HSE06 ΔSCF on r2SCAN geometries predicts that a Ga atom (with a share of the trapped electrons; neighbours O at 1.85, 1.88 and 1.90 Å; nearest metal In at 2.64 Å; 1.59 Å from the defect) at an O vacancy (charge 0; the missing O was bonded to 1 In, 1 Ga and 1 Zn; nearest metals In at 1.4 Å, Ga at 1.6 Å, Zn at 2.3 Å, Zn at 2.8 Å and Zn at 3.0 Å) in InGaZnO4 (amorphous) (remark: not checked against measurements; a learned potential made the glass) has a Ga 2p core-level binding energy shift relative to the Ga average in the defect-free film of -0.35 eV.

HSE06 ΔSCF on r2SCAN geometries gives a Ga atom (with a share of the trapped electrons; neighbours O at 1.86, 1.88 and 1.92 Å; nearest metal Ga at 2.41 Å; 4.73 Å from the defect) at interstitial H (charge -1; as a hydroxyl; nearest metals Ga at 2.4 Å, Ga at 2.5 Å, Ga at 2.5 Å, Ga at 2.6 Å and Ga at 2.9 Å) in amorphous Ga2O3 (remark: not checked against measurements; a learned potential made the glass; metals trap two of the electrons, and in HSE06 such forms are almost never as stable as charge +1; without the cell's charged background, about 0.2 eV higher per unit of positive charge) a Ga 2p core-level binding energy shift relative to the Ga average in the defect-free film of -0.31 eV.